Compound  Space group  Method  PBEsol bandgap without the f bands for the valence state in the Hubbard-I approximation [eV]
NaEuTi<sub>2</sub>O<sub>6</sub>  P1, #1  PBEsol  3.6
YbVO4  Cmcm  PBEsol  3.3
Yb<sub>2</sub>O<sub>3</sub>  R-3c, #167  PBEsol  4.2
Eu<sub>2</sub>CH<sub>2</sub>  P-3m1, #164  PBEsol  0.0
Sm<sub>2</sub>Mg<sub>3</sub>Cd  P4/mmm, #123  PBEsol  0.0
YbP<sub>2</sub>O<sub>4</sub>Cl  Pmmm, #47  PBEsol  1.7
CsSmZnTe<sub>3</sub>  Cmcm, #63  PBEsol  1.2
EuHfO<sub>2</sub>(PO<sub>4</sub>)  Fmm2, #42  PBEsol  3.2